Simulation summary

Formula; System; Theory; Remark; Result
isolated neutral Y–Nb atom pair; lowest-energy electronic solution found, head-on encounter, energy as ECM; scalar-relativistic MP2; not checked against measurements; "distance of closest approach at 30 eV 1.399 Å; distance of closest approach at 100 eV 1.147 Å; distance of closest approach at 300 eV 0.908 Å; distance of closest approach at 1000 eV 0.652 Å; distance of closest approach at 3000 eV 0.4662 Å"
isolated neutral C–Pd atom pair; lowest-energy electronic solution found, head-on encounter, energy as ECM; scalar-relativistic Hartree-Fock; not checked against measurements; "distance of closest approach at 1000 eV 0.4088 Å; distance of closest approach at 3000 eV 0.2638 Å"
isolated neutral Cl–Sc atom pair; lowest-energy electronic solution found, head-on encounter, energy as ECM; scalar-relativistic ωB97M-V; not checked against measurements; "distance of closest approach at 1 eV 1.664 Å; distance of closest approach at 3 eV 1.602 Å; distance of closest approach at 10 eV 1.455 Å; distance of closest approach at 30 eV 1.238 Å; distance of closest approach at 100 eV 0.947 Å; distance of closest approach at 300 eV 0.711 Å"
isolated neutral Nb–Ta atom pair; lowest-energy electronic solution found, head-on encounter, energy as ECM; scalar-relativistic PBE0; "not checked against measurements; lacks spin-orbit coupling, which matters here"; "distance of closest approach at 1 eV 1.707 Å; distance of closest approach at 3 eV 1.653 Å; distance of closest approach at 10 eV 1.532 Å; distance of closest approach at 30 eV 1.368 Å; distance of closest approach at 100 eV 1.146 Å"
isolated neutral H–Cd atom pair; lowest-energy electronic solution found, head-on encounter, energy as ECM; scalar-relativistic PBE0; not checked against measurements; "distance of closest approach at 1000 eV 0.197 Å; distance of closest approach at 3000 eV 0.1056 Å"
isolated neutral Mo–Bi atom pair; lowest-energy electronic solution found, head-on encounter, energy as ECM; scalar-relativistic CCSD(T); "not checked against measurements; lacks spin-orbit coupling, which matters here"; "distance of closest approach at 1 eV 2.107 Å; distance of closest approach at 3 eV 2.007 Å; distance of closest approach at 10 eV 1.820 Å; distance of closest approach at 30 eV 1.582 Å; distance of closest approach at 100 eV 1.275 Å"
isolated neutral Zn–Sn atom pair; lowest-energy electronic solution found, head-on encounter, energy as ECM; scalar-relativistic LDA; not checked against measurements; "distance of closest approach at 1000 eV 0.630 Å; distance of closest approach at 3000 eV 0.4548 Å"
isolated neutral Re–Pt atom pair; lowest-energy electronic solution found, head-on encounter, energy as ECM; scalar-relativistic Hartree-Fock; "not checked against measurements; lacks spin-orbit coupling, which matters here"; "distance of closest approach at 1 eV 2.122 Å; distance of closest approach at 3 eV 1.968 Å; distance of closest approach at 10 eV 1.742 Å; distance of closest approach at 30 eV 1.500 Å; distance of closest approach at 100 eV 1.234 Å; distance of closest approach at 300 eV 1.005 Å"
isolated neutral C–Sc atom pair; lowest-energy electronic solution found, head-on encounter, energy as ECM; scalar-relativistic LDA; not checked against measurements; "distance of closest approach at 1 eV 1.237 Å; distance of closest approach at 3 eV 1.183 Å; distance of closest approach at 10 eV 1.064 Å; distance of closest approach at 30 eV 0.908 Å; distance of closest approach at 100 eV 0.712 Å; distance of closest approach at 300 eV 0.520 Å"
isolated neutral In–Sb atom pair; lowest-energy electronic solution found, head-on encounter, energy as ECM; scalar-relativistic LDA; not checked against measurements; "distance of closest approach at 1000 eV 0.726 Å; distance of closest approach at 3000 eV 0.525 Å"
isolated neutral Li–Te atom pair; lowest-energy electronic solution found, head-on encounter, energy as ECM; scalar-relativistic Hartree-Fock; not checked against measurements; "distance of closest approach at 1000 eV 0.3375 Å; distance of closest approach at 3000 eV 0.2044 Å"
isolated neutral He–Ba atom pair; lowest-energy electronic solution found, head-on encounter, energy as ECM; scalar-relativistic ωB97M-V; not checked against measurements; "distance of closest approach at 1 eV 2.084 Å; distance of closest approach at 3 eV 1.726 Å; distance of closest approach at 10 eV 1.360 Å; distance of closest approach at 30 eV 1.024 Å; distance of closest approach at 100 eV 0.718 Å; distance of closest approach at 300 eV 0.488 Å"
single gas-phase pair of neutral S atoms; lowest-energy electronic solution found, head-on encounter, energy as ECM; scalar-relativistic MP2; not checked against measurements; "distance of closest approach at 1 eV 1.481 Å; distance of closest approach at 3 eV 1.435 Å; distance of closest approach at 10 eV 1.326 Å; distance of closest approach at 30 eV 1.163 Å; distance of closest approach at 100 eV 0.918 Å; distance of closest approach at 300 eV 0.651 Å"
isolated neutral Ag–Os atom pair; lowest-energy electronic solution found, head-on encounter, energy as ECM; scalar-relativistic ωB97M-V; "not checked against measurements; lacks spin-orbit coupling, which matters here"; "distance of closest approach at 1 eV 2.089 Å; distance of closest approach at 3 eV 1.962 Å; distance of closest approach at 10 eV 1.739 Å; distance of closest approach at 30 eV 1.484 Å; distance of closest approach at 100 eV 1.207 Å"
isolated neutral Cd–Tl atom pair; lowest-energy electronic solution found, head-on encounter, energy as ECM; scalar-relativistic CCSD(T); not checked against measurements; distance of closest approach at 300 eV 1.025 Å
isolated neutral Na–K atom pair; lowest-energy electronic solution found, head-on encounter, energy as ECM; scalar-relativistic r2SCAN; not checked against measurements; "distance of closest approach at 1 eV 2.199 Å; distance of closest approach at 3 eV 1.854 Å; distance of closest approach at 10 eV 1.504 Å; distance of closest approach at 30 eV 1.205 Å; distance of closest approach at 100 eV 0.856 Å; distance of closest approach at 300 eV 0.608 Å"
isolated neutral K–V atom pair; lowest-energy electronic solution found, head-on encounter, energy as ECM; scalar-relativistic r2SCAN; not checked against measurements; "distance of closest approach at 1000 eV 0.4807 Å; distance of closest approach at 3000 eV 0.3195 Å"
isolated neutral Ru–Lu atom pair; lowest-energy electronic solution found, head-on encounter, energy as ECM; scalar-relativistic PBE0; not checked against measurements; "distance of closest approach at 1 eV 1.716 Å; distance of closest approach at 3 eV 1.652 Å; distance of closest approach at 10 eV 1.525 Å; distance of closest approach at 30 eV 1.359 Å; distance of closest approach at 100 eV 1.138 Å; distance of closest approach at 300 eV 0.928 Å"
isolated neutral N–Si atom pair; lowest-energy electronic solution found, head-on encounter, energy as ECM; scalar-relativistic CCSD(T); not checked against measurements; "distance of closest approach at 1 eV 1.228 Å; distance of closest approach at 3 eV 1.187 Å; distance of closest approach at 10 eV 1.090 Å; distance of closest approach at 30 eV 0.941 Å; distance of closest approach at 100 eV 0.700 Å; distance of closest approach at 300 eV 0.4827 Å"
an isolated pair of neutral Nb and Tl atoms; lowest electronic state found, head-on collision, by centre-of-mass energy; scalar-relativistic ωB97M-V; not checked against measurements; "distance of closest approach at 300 eV 0.986 Å; distance of closest approach at 1000 eV 0.739 Å; distance of closest approach at 3000 eV 0.538 Å"
isolated neutral Ni–Lu atom pair; lowest-energy electronic solution found, head-on encounter, energy as ECM; scalar-relativistic ωB97M-V; not checked against measurements; "distance of closest approach at 1000 eV 0.639 Å; distance of closest approach at 3000 eV 0.465 Å"
an isolated pair of neutral He and Ga atoms; lowest electronic state found, head-on collision, by centre-of-mass energy; scalar-relativistic ωB97M-V; not checked against measurements; "distance of closest approach at 1000 eV 0.2273 Å; distance of closest approach at 3000 eV 0.128 Å"
an isolated pair of neutral Y and Pd atoms; lowest electronic state found, head-on collision, by centre-of-mass energy; scalar-relativistic r2SCAN; not checked against measurements; "distance of closest approach at 1 eV 1.764 Å; distance of closest approach at 3 eV 1.699 Å; distance of closest approach at 10 eV 1.560 Å; distance of closest approach at 30 eV 1.373 Å; distance of closest approach at 100 eV 1.130 Å; distance of closest approach at 300 eV 0.910 Å"
isolated neutral Li–Nb atom pair; lowest-energy electronic solution found, head-on encounter, energy as ECM; scalar-relativistic ωB97M-V; not checked against measurements; "distance of closest approach at 1 eV 1.785 Å; distance of closest approach at 3 eV 1.561 Å; distance of closest approach at 10 eV 1.225 Å; distance of closest approach at 30 eV 0.979 Å; distance of closest approach at 100 eV 0.712 Å; distance of closest approach at 300 eV 0.500 Å"